Computed values

## TiW2Mn, slab model of the (110) surface, about 9 Å thick, with Hf for the outermost Ti
GGA-PBEsol results
net magnetic moment μ: 0.19 Bohr magnetons per atom

## CoPt2Ni3(010) surface (Cm, No. 8), 5.3 Å film
HISS results
remark: doubtful: the cells may differ in a second way, such as a distortion that only some of them made, so their differences needn't come from the stated change
net magnetic moment μ: 1.02 Bohr magnetons per atom

## TiPd2Zn3 (P4mm, No. 99)
r2SCAN meta-GGA results
net magnetic moment μ: 0.11 Bohr magnetons per atom

## triiron silicide(0001) surface (P6_3/mmc, No. 194), 6.1 Å film
GGA-PBEsol results
net magnetic moment μ: 1.36 Bohr magnetons per atom

## Cs2MnBr6(110) surface (Fm-3m, No. 225), 11.2 Å film
GGA-PBEsol results
net magnetic moment μ: 0.33 Bohr magnetons per atom

## FeCo4Ni4 (I4/mmm), (001) surface, 3.5 Å film
GGA-PBEsol results
net magnetic moment μ: 1.44 Bohr magnetons per atom

## TiVO4, slab model of the (010) surface, about 8 Å thick ({100} on the underlying tetragonal axes), with Se for the outermost O
GGA-PBEsol results
net magnetic moment μ: 0.17 Bohr magnetons per atom

## ScFeSi (P4/nmm), (100) surface, 9.7 Å film
r2SCAN meta-GGA results
remark: doubtful
net magnetic moment μ: 0.20 Bohr magnetons per atom

## RbCuMnTeS (C222_1, No. 20)
DFT-LDA results
remark: not the ground state
net magnetic moment μ: 1.00 Bohr magnetons per atom

## RuFeSi (Cmcm), (100) surface, 7.6 Å film
HSE06 hybrid DFT results
net magnetic moment μ: 1.19 Bohr magnetons per atom

## FeAg6Cu2 (Fmmm)
GGA-PBEsol results
net magnetic moment μ: 0.32 Bohr magnetons per atom

## Pt2NiZn(100) surface (I4/mmm, No. 139), 9.7 Å film
DFT-LDA results
net magnetic moment μ: 0.23 Bohr magnetons per atom

## Co4Ni(100) surface (C2/m, No. 12), 10.6 Å film
GGA-PBEsol results
net magnetic moment μ: 1.47 Bohr magnetons per atom

## VAu3 (Pm-3m)
r2SCAN meta-GGA results
net magnetic moment μ: 0.89 Bohr magnetons per atom

## Fe6SiSn2 (P-62m, No. 189)
TASK results
net magnetic moment μ: 1.59 Bohr magnetons per atom

## CrFe2Al(110) surface (P4/mmm, No. 123), 5.9 Å film
r2SCAN meta-GGA results
remark: doubtful: the run may have ended in a false, metastable or unconverged electronic or spin state
net magnetic moment μ: 1.72 Bohr magnetons per atom

## TaCo6Al5 (Cmmm, No. 65)
BEEF-vdW results
net magnetic moment μ: 0.20 Bohr magnetons per atom

## UHg2(11-20) surface (P6/mmm, No. 191), 7.6 Å film
r2SCAN meta-GGA results
net magnetic moment μ: 1.16 Bohr magnetons per atom

## FeIrGa(10-10) surface (P-62m, No. 189), 16.4 Å film
HSE06 hybrid DFT results
net magnetic moment μ: 1.24 Bohr magnetons per atom

## Mn3Pt (Pm-3m)
GGA-PBEsol results
net magnetic moment μ: 0.40 Bohr magnetons per atom

## V2CdBr6 (C2/m, No. 12)
DFT-LDA results
net magnetic moment μ: 0.67 Bohr magnetons per atom

## FrRuF6 (R-3m, No. 166)
r2SCAN meta-GGA results
net magnetic moment μ: 0.38 Bohr magnetons per atom

## double perovskite LiLa2ReO6(010) surface, 11.3 Å film
GGA-PBEsol results
net magnetic moment μ: 0.10 Bohr magnetons per atom

## Pt2PdNi6(100) surface (P4_2/mnm, No. 136), 7.7 Å film
optPBE-vdW results
net magnetic moment μ: 0.61 Bohr magnetons per atom